Relaxed structures from a DFT study of these cases:
- the reaction Ga* + F* + H(Me2amd)(g) → Ga(Me2amd)* + HF(g) (Me2amd = N,N'-dimethylacetamidinate) at a top Ga atom (originally bonded to 5 F) on amorphous GaF3
- the reaction Ga(Me2amd)* + 2 F* → Ga vacancy + GaF2(Me2amd)(g) (Me2amd = N,N'-dimethylacetamidinate) at a top Ga atom (originally bonded to 5 F) on amorphous GaF3
- the reaction Ga* + 3 F* → Ga vacancy + GaF3(g) at a top Ga atom (originally bonded to 5 F) on amorphous GaF3
- the reaction Ga* + 3 F* + H(Me2amd)(g) → Ga vacancy + GaF2(Me2amd)(g) + HF(g) (Me2amd = N,N'-dimethylacetamidinate) at a top Ga atom (originally bonded to 5 F) on amorphous GaF3
- the vacancy left by removing a top Ga atom (originally bonded to 5 F) and 3 F on amorphous GaF3
- a top Ga atom (originally bonded to 5 F) carrying 1 Me2amd (the surface has 1 F fewer; Me2amd = N,N'-dimethylacetamidinate) on amorphous GaF3

They can include metastable forms and reference structures, such as a clean host or a free molecule. Learned potentials proposed many of the starting structures, and made any amorphous part.

A slab (C4F71Ga24H9N2), relaxed in r2SCAN+rVV10 with the first 37 atoms held:
110
Lattice="11.8 0 0 0 11.8 0 0 0 30" pbc="T T F"
F 5.499 10.3 6
F 2.721 4.565 6.251
F 8.123 4.655 6.911
F 0.906 1.278 6.956
F 5.497 5.391 7.026
F 10.036 0.454 7.3
F 3.39 7.111 7.346
F 7.75 7.463 7.412
Ga 3.699 5.171 7.524
F 10.577 3.028 7.555
Ga 5.578 10.918 7.602
F 7.37 11.511 7.599
F 5.22 0.968 7.843
Ga 7.06 5.948 7.872
F 0.721 6.88 7.936
F 3.733 10.646 8.024
Ga 11.488 1.407 8.189
F 8.195 2.291 8.338
F 4.308 3.477 8.263
Ga 9.163 3.945 8.331
F 10.085 5.64 8.307
F 1.759 9.291 8.547
Ga 8.721 0.465 8.625
Ga 2.305 7.481 8.839
F 2.752 1.047 8.898
F 10.232 8.165 8.928
F 5.935 9.578 8.884
F 2.911 5.622 9.138
F 5.808 6.727 9.138
F 9.158 10.447 9.086
Ga 2.246 11.035 9.052
F 0.512 11.544 9.05
Ga 4.396 1.905 9.258
F 7.716 4.903 9.253
Ga 11.276 6.661 9.362
F 0.51 2.511 9.515
F 10.194 1.097 9.606
F 3.765 8.148 9.844
F 0.305 5.088 9.879
F 9.924 3.691 10.001
F 4.703 0.164 10.164
F 7.668 0.397 10.19
F 5.967 2.269 10.202
F 1.036 7.484 10.232
Ga 5.647 8.216 10.241
F 7.623 8.209 10.324
Ga 9.276 9.065 10.263
F 3.505 2.799 10.634
F 2.718 10.667 10.817
Ga 11.575 3.592 10.876
F 10.141 6.717 10.924
F 10.887 9.199 11.192
F 8.061 3.059 11.412
F 5.247 9.623 11.4
F 5.954 4.654 11.538
F 1.568 1.141 11.632
Ga 7.064 1.467 11.595
F 1.441 3.819 11.733
F 3.064 5.945 11.771
F 5.478 7.137 11.782
F 8.725 10.058 11.77
Ga 4.335 11.219 11.837
F 11.061 2.151 11.926
F 6.082 0 12.277
Ga 2.716 2.576 12.322
F 10.814 4.582 12.27
F 11.183 11.4 12.288
F 3.851 1.09 12.617
F 8.415 5.595 12.552
F 8.519 0.878 12.684
Ga 4.783 5.537 12.65
F 0.29 6.793 12.657
Ga 7.397 4.073 12.868
Ga 10.233 6.257 12.884
Ga 10.258 9.87 12.939
Ga 0.288 1.05 13.041
F 6.259 2.489 12.955
F 3.838 3.857 13.069
F 2.283 8.288 13.09
Ga 2.03 6.439 13.25
F 9.656 8.092 13.161
F 3.574 10.422 13.327
F 1.547 2.294 13.78
F 0.072 9.385 13.839
F 6.174 5.073 13.906
F 3.891 6.464 13.973
F 1.363 11.586 14.004
F 8.485 3.149 14.06
Ga 1.895 9.821 14.085
F 10.807 1.336 14.338
F 9.491 10.843 14.281
F 1.565 5.26 14.424
Ga 8.886 1.132 14.512
F 10.216 5.911 14.595
H 6.207 10.805 14.644
H 5.199 0.44 14.881
C 6.014 11.648 15.308
N 7.219 0.632 15.439
F 2.317 9.44 15.714
H 5.685 11.239 16.264
N 8.931 1.604 16.397
C 7.678 1.185 16.557
H 9.481 3.585 16.843
H 10.685 2.35 17.217
C 9.618 2.568 17.222
H 5.994 0.766 17.816
C 6.905 1.358 17.816
H 6.626 2.41 17.918
H 9.267 2.527 18.256
H 7.512 1.091 18.68

A slab (C4F71Ga24H9N2), relaxed in r2SCAN+rVV10 with the first 37 atoms held:
110
Lattice="11.8 0 0 0 11.8 0 0 0 30" pbc="T T F"
F 5.499 10.3 6
F 2.721 4.565 6.251
F 8.123 4.655 6.911
F 0.906 1.278 6.956
F 5.497 5.391 7.026
F 10.036 0.454 7.3
F 3.39 7.111 7.346
F 7.75 7.463 7.412
Ga 3.699 5.171 7.524
F 10.577 3.028 7.555
Ga 5.578 10.918 7.602
F 7.37 11.511 7.599
F 5.22 0.968 7.843
Ga 7.06 5.948 7.872
F 0.721 6.88 7.936
F 3.733 10.646 8.024
Ga 11.488 1.407 8.189
F 8.195 2.291 8.338
F 4.308 3.477 8.263
Ga 9.163 3.945 8.331
F 10.085 5.64 8.307
F 1.759 9.291 8.547
Ga 8.721 0.465 8.625
Ga 2.305 7.481 8.839
F 2.752 1.047 8.898
F 10.232 8.165 8.928
F 5.935 9.578 8.884
F 2.911 5.622 9.138
F 5.808 6.727 9.138
F 9.158 10.447 9.086
Ga 2.246 11.035 9.052
F 0.512 11.544 9.05
Ga 4.396 1.905 9.258
F 7.716 4.903 9.253
Ga 11.276 6.661 9.362
F 0.51 2.511 9.515
F 10.194 1.097 9.606
F 3.766 8.153 9.841
F 0.305 5.085 9.884
F 9.925 3.684 9.997
F 4.707 0.156 10.166
F 7.688 0.403 10.213
F 5.956 2.254 10.221
F 1.039 7.481 10.233
Ga 5.648 8.221 10.239
F 7.619 8.202 10.321
Ga 9.273 9.065 10.265
F 3.487 2.79 10.633
F 2.719 10.668 10.816
Ga 11.571 3.586 10.876
F 10.143 6.705 10.901
F 10.883 9.191 11.195
F 8.037 3.071 11.352
F 5.26 9.633 11.401
F 5.877 4.667 11.467
F 1.554 1.126 11.641
Ga 7.076 1.463 11.617
F 1.426 3.811 11.747
F 3.017 5.944 11.762
F 5.446 7.143 11.778
F 8.717 10.06 11.757
Ga 4.337 11.222 11.84
F 11.053 2.15 11.945
F 6.079 0.018 12.309
Ga 2.698 2.562 12.323
F 10.784 4.57 12.261
F 11.163 11.395 12.299
F 8.37 5.659 12.424
F 3.848 1.092 12.618
Ga 4.723 5.553 12.622
Ga 7.337 4.16 12.722
F 0.257 6.784 12.659
F 8.509 0.965 12.771
Ga 10.198 6.247 12.86
Ga 10.249 9.837 12.949
F 6.285 2.539 12.957
F 2.295 8.28 13.042
Ga 0.268 1.026 13.053
F 3.818 3.857 13.059
F 9.627 8.049 13.118
Ga 1.993 6.447 13.254
F 3.571 10.428 13.327
F 1.527 2.276 13.785
F 6.152 5.129 13.829
F 0.1 9.329 13.787
F 8.527 3.364 13.943
F 3.848 6.457 13.973
F 1.338 11.567 14.022
Ga 1.893 9.801 14.063
F 9.523 10.67 14.33
F 10.782 1.347 14.367
F 1.524 5.269 14.431
Ga 8.901 1.549 14.543
F 10.123 5.852 14.562
H 6.742 10.866 14.571
C 6.586 11.389 15.512
N 7.498 0.708 15.561
H 5.541 11.711 15.558
F 2.32 9.38 15.682
H 6.774 10.674 16.317
N 8.906 2.147 16.421
H 9.521 4.126 16.592
C 7.841 1.398 16.656
C 9.392 3.244 17.223
H 10.363 3.002 17.662
C 7.091 1.347 17.938
H 6.329 2.13 17.939
H 8.698 3.496 18.028
H 6.583 0.392 18.052
H 7.751 1.514 18.787

A slab (C4F71Ga24H9N2), relaxed in r2SCAN+rVV10 with the first 37 atoms held:
110
Lattice="11.8 0 0 0 11.8 0 0 0 30" pbc="T T F"
F 5.499 10.3 6
F 2.721 4.565 6.251
F 8.123 4.655 6.911
F 0.906 1.278 6.956
F 5.497 5.391 7.026
F 10.036 0.454 7.3
F 3.39 7.111 7.346
F 7.75 7.463 7.412
Ga 3.699 5.171 7.524
F 10.577 3.028 7.555
Ga 5.578 10.918 7.602
F 7.37 11.511 7.599
F 5.22 0.968 7.843
Ga 7.06 5.948 7.872
F 0.721 6.88 7.936
F 3.733 10.646 8.024
Ga 11.488 1.407 8.189
F 8.195 2.291 8.338
F 4.308 3.477 8.263
Ga 9.163 3.945 8.331
F 10.085 5.64 8.307
F 1.759 9.291 8.547
Ga 8.721 0.465 8.625
Ga 2.305 7.481 8.839
F 2.752 1.047 8.898
F 10.232 8.165 8.928
F 5.935 9.578 8.884
F 2.911 5.622 9.138
F 5.808 6.727 9.138
F 9.158 10.447 9.086
Ga 2.246 11.035 9.052
F 0.512 11.544 9.05
Ga 4.396 1.905 9.258
F 7.716 4.903 9.253
Ga 11.276 6.661 9.362
F 0.51 2.511 9.515
F 10.194 1.097 9.606
F 3.765 8.146 9.844
F 0.306 5.087 9.874
F 9.919 3.693 10.003
F 4.703 0.161 10.161
F 7.673 0.399 10.194
F 5.966 2.267 10.216
F 1.036 7.484 10.231
Ga 5.648 8.214 10.243
F 7.622 8.207 10.323
Ga 9.275 9.066 10.264
F 3.501 2.801 10.63
F 2.716 10.666 10.816
Ga 11.574 3.595 10.872
F 10.143 6.71 10.925
F 10.884 9.2 11.192
F 8.071 3.051 11.441
F 5.238 9.618 11.404
F 1.564 1.139 11.634
Ga 7.064 1.46 11.602
F 5.969 4.646 11.553
F 1.441 3.823 11.729
F 3.071 5.946 11.778
F 5.483 7.13 11.782
F 8.719 10.059 11.766
Ga 4.33 11.217 11.835
F 11.056 2.151 11.912
Ga 2.71 2.577 12.318
F 10.82 4.581 12.273
F 11.177 11.403 12.285
F 6.078 11.793 12.276
F 3.852 1.094 12.606
F 8.428 5.577 12.582
F 0.305 6.791 12.648
F 8.502 0.871 12.71
Ga 4.79 5.532 12.656
Ga 7.401 4.064 12.891
Ga 10.247 6.26 12.887
Ga 10.25 9.872 12.941
Ga 0.276 1.055 13.039
F 6.267 2.48 12.976
F 3.842 3.851 13.066
F 9.654 8.088 13.149
F 2.297 8.284 13.127
Ga 2.037 6.436 13.26
F 3.557 10.437 13.329
F 1.542 2.298 13.776
F 0.072 9.378 13.825
F 6.177 5.064 13.92
F 3.901 6.453 13.983
F 1.339 11.594 14.016
F 8.485 3.126 14.108
Ga 1.883 9.83 14.095
F 10.789 1.371 14.32
F 9.497 10.832 14.285
F 1.571 5.252 14.429
Ga 8.864 1.171 14.535
F 10.251 5.928 14.599
H 5.298 0.778 14.684
H 5.913 10.921 14.797
C 5.881 0.091 15.299
N 7.213 0.606 15.49
F 2.293 9.479 15.735
H 5.356 11.762 16.246
N 9.048 1.297 16.455
C 7.815 0.837 16.649
H 10.819 2.183 17.033
C 10.001 1.626 17.484
H 6.301 0.099 17.989
C 7.241 0.641 18.007
H 10.421 0.731 17.956
H 9.559 2.256 18.262
H 7.077 1.614 18.476
H 7.954 0.098 18.629

A slab (C4F71Ga24H9N2), relaxed in r2SCAN+rVV10 with the first 37 atoms held:
110
Lattice="11.8 0 0 0 11.8 0 0 0 30" pbc="T T F"
F 5.499 10.3 6
F 2.721 4.565 6.251
F 8.123 4.655 6.911
F 0.906 1.278 6.956
F 5.497 5.391 7.026
F 10.036 0.454 7.3
F 3.39 7.111 7.346
F 7.75 7.463 7.412
Ga 3.699 5.171 7.524
F 10.577 3.028 7.555
Ga 5.578 10.918 7.602
F 7.37 11.511 7.599
F 5.22 0.968 7.843
Ga 7.06 5.948 7.872
F 0.721 6.88 7.936
F 3.733 10.646 8.024
Ga 11.488 1.407 8.189
F 8.195 2.291 8.338
F 4.308 3.477 8.263
Ga 9.163 3.945 8.331
F 10.085 5.64 8.307
F 1.759 9.291 8.547
Ga 8.721 0.465 8.625
Ga 2.305 7.481 8.839
F 2.752 1.047 8.898
F 10.232 8.165 8.928
F 5.935 9.578 8.884
F 2.911 5.622 9.138
F 5.808 6.727 9.138
F 9.158 10.447 9.086
Ga 2.246 11.035 9.052
F 0.512 11.544 9.05
Ga 4.396 1.905 9.258
F 7.716 4.903 9.253
Ga 11.276 6.661 9.362
F 0.51 2.511 9.515
F 10.194 1.097 9.606
F 3.765 8.145 9.844
F 0.307 5.088 9.873
F 9.92 3.694 10.003
F 4.701 0.158 10.159
F 7.677 0.401 10.199
F 5.965 2.262 10.221
F 1.036 7.485 10.23
Ga 5.648 8.213 10.243
F 7.623 8.208 10.323
Ga 9.275 9.067 10.265
F 3.502 2.8 10.629
F 2.711 10.663 10.816
Ga 11.576 3.596 10.872
F 10.145 6.711 10.926
F 10.882 9.202 11.195
F 8.076 3.045 11.445
F 5.234 9.615 11.403
F 1.566 1.137 11.633
Ga 7.064 1.457 11.608
F 5.975 4.644 11.556
F 1.443 3.821 11.729
F 3.076 5.945 11.779
F 5.485 7.127 11.782
F 8.716 10.062 11.765
Ga 4.323 11.212 11.83
F 11.057 2.151 11.908
Ga 2.713 2.575 12.318
F 10.822 4.582 12.273
F 11.17 11.405 12.288
F 6.074 11.788 12.276
F 3.854 1.091 12.604
F 8.432 5.578 12.583
F 0.311 6.79 12.647
F 8.489 0.866 12.731
Ga 4.795 5.529 12.656
Ga 7.411 4.063 12.895
Ga 10.252 6.264 12.886
Ga 10.242 9.877 12.945
Ga 0.276 1.056 13.036
F 6.276 2.48 12.984
F 3.846 3.847 13.066
F 9.652 8.091 13.15
F 2.298 8.281 13.139
Ga 2.041 6.432 13.261
F 3.552 10.437 13.328
F 1.545 2.296 13.775
F 0.068 9.382 13.825
F 6.182 5.059 13.923
F 3.905 6.447 13.985
F 1.336 11.596 14.016
F 8.504 3.137 14.112
Ga 1.879 9.831 14.098
F 10.791 1.38 14.313
F 9.489 10.838 14.292
F 1.575 5.244 14.426
H 5.505 0.288 14.469
Ga 8.866 1.183 14.55
F 10.26 5.937 14.598
C 5.767 0.607 15.471
N 7.199 0.777 15.547
H 5.229 1.541 15.671
F 2.278 9.484 15.741
H 5.414 11.643 16.169
N 9.118 1.27 16.474
C 7.845 0.969 16.692
H 11.065 1.721 16.973
C 10.145 1.428 17.473
H 10.337 0.498 18.017
C 7.206 0.873 18.031
H 6.632 11.75 18.109
H 6.507 1.702 18.16
H 9.894 2.214 18.191
H 7.944 0.908 18.828
